DFT results

| compound | space group | system | theory | remark | result |
|---|---|---|---|---|---|
| SnCu2Pd2(010) slab | C2/m, monoclinic | 8.0 Å slab | HSE | - | electronic DOS in a window of about ±0.2 eV centered on the Fermi energy 0.322 states/eV per atom |
| AlCo3Ti2(100) slab | Cmmm, orthorhombic | 8.2 Å slab | r²SCAN | doubtful | magnetic moment per atom 0.23 Bohr magnetons per atom |